{"compound": "Cu3InO6", "space_group": "Cmmm", "method": "DFT (r2SCAN)", "mean Bader charge (Cu) [e]": 1.39, "mean Bader charge (In) [e]": 1.98, "mean Bader charge (O) [e]": -1.03}
{"compound": "CuTi2S4", "space_group": "R-3m", "method": "DFT (r2SCAN)", "plasma frequency [eV]": 1.35, "rms Fermi velocity [×10⁵ m/s]": 1.71, "resistivity times mean free path [×10⁻¹⁶ Ω m²]": 49.9, "lowest plasma frequency [eV]": 1.20, "highest plasma frequency [eV]": 1.42, "resistivity times mean free path along best axis [×10⁻¹⁶ Ω m²]": 46.1}
{"compound": "Li3SmDy2Se6", "space_group": "C2/m", "method": "DFT (r2SCAN)", "volume [Å³/atom]": 23.5}
{"compound": "Ta2MoB2", "space_group": "P4/mbm", "method": "DFT (r2SCAN)", "shear modulus [GPa]": 217, "Young's modulus [GPa]": 522, "Poisson ratio": 0.20, "density [g/cm³]": 13.1, "hydrostatic bulk modulus [GPa]": 294, "universal anisotropy index": 0.05}